Compound & Space group & Case & Method & Remark & Result \\
\hline
C3H5N3O8 & Cmc2_1, orthorhombic & - & HISS & doubtful & hole mass (harmonic mean over directions) 3.991 m_e \\
Ag2ZnBr2I2 & P1 & - & r2SCAN+SOC & - & hole mass (harmonic mean over directions) 0.633 m_e \\
AgBaNaS4Sn & I-4, tetragonal & - & SCAN+rVV10 & - & hole mass (harmonic mean over directions) 1.034 m_e \\
Mg2O5Y2 & P6_3/mmc, hexagonal & - & mTASK & - & hole mass (harmonic mean over directions) 1.551 m_e \\
Mg5S2Te4Zn & P3m1, trigonal & - & LDA & - & hole mass (harmonic mean over directions) 0.455 m_e \\
La2SiO5 & C2/c & -1.5% biaxial strain in the (001) plane & r2SCAN+SOC & - & hole mass (harmonic mean over directions) 2.399 m_e; energy relative to the unstrained cell 2.814 meV/atom; mean in-plane stress, positive in tension -1.794 GPa \\
Cu2C2N2TeSe & P3m1 & - & PBEsol & - & hole mass (harmonic mean over directions) 0.413 m_e; median energy of the optical transitions 4.623 eV \\
CdMg4Se8Zn3 & C2, monoclinic & - & TM & - & hole mass (harmonic mean over directions) 0.412 m_e \\
C18H12Cl4 & P-1 & - & r2SCAN+rVV10 & doubtful & hole mass (harmonic mean over directions) 0.679 m_e \\
C6H8B2O4 & P-1, triclinic & - & r2SCAN+D3(BJ) & doubtful & hole mass (harmonic mean over directions) 1.522 m_e \\
beta-PbO & Pbcm & - & rev-vdW-DF2 & doubtful & hole mass (harmonic mean over directions) 2.200 m_e \\
arsenopyrite-type IrN2 & - & under biaxial strain of -0.75% in the (100) plane & TM & - & hole mass (harmonic mean over directions) 0.406 m_e \\